Computed values

F-covered monoclinic HfO2(-111), 18.3 F atoms/nm², reaction Hf(NMe2)2* + F* + Ga(NMe2)3(g) → Hf(NMe2)3* + GaF(NMe2)2(g) at a top Hf atom (originally bonded to 6 F; already out on the surface, 6.3 Å from its lattice site), rebuilt surface geometry, in-plane cell area 1.31 nm²; ωB97M-V//r²SCAN+rVV10 (remark: not checked against measurements; includes a rearrangement of the surface; the last uptake includes an O atom's return to its site; the surface has many rebuilt forms, and lower ones may exist; the surface is metastable, as it has a lower form); energy change on ligand uptake: 0.71 eV
fluorinated alpha-Al2O3(0001), 10.2 F/nm², reaction Al(acnac)2* + F* + Hacnac(g) → Al(acnac)3* + HF(g) (acnac = 4-iminopent-2-en-2-olate) at a top Al atom (originally bonded to 3 F and 3 O), rebuilt surface geometry, in-plane cell area 1.37 nm²; RPBE//r²SCAN+rVV10 (remark: not checked against measurements; a state may be metastable; crowded by its periodic images; the surface has many rebuilt forms, and lower ones may exist); energy change on ligand uptake: 2.05 eV
(-111) facet of HfF4, reaction Hf(hfac)* + F* + Hhfac(g) → Hf(hfac)2* + HF(g) at a top Hf atom (originally bonded to 6 F), 1.78 nm² slab cell; r²SCAN+rVV10 (remark: not checked against measurements); energy change on ligand uptake: -0.40 eV
6-fold site of α-AlF3(01-12), reaction Al* + F* + SiH4(g) → AlH* + SiH3F(g) at a top Al atom (originally bonded to 6 F), 1.92 nm² slab cell; HSE06-D3(BJ)//r²SCAN+rVV10 (remark: not checked against measurements); energy change on ligand uptake: 0.76 eV
sixfold-coordinated site on GaF3(01-12), reaction Ga* + F* + C2H6(g) → Ga(C2H5)* + HF(g) at a top Ga atom (originally bonded to 6 F), 2.01 nm² slab cell; r²SCAN+rVV10 (remark: not checked against measurements; a state may be metastable); energy change on ligand uptake: 0.77 eV